Calculated properties

r2SCAN predicts that Sb2O3 (C2/m) has a net magnetic moment μ of 0.0 μB per atom.